Calculated properties

- V6WPd (Cmmm, #65): HSE06 hybrid DFT calculated band gap 0.00 eV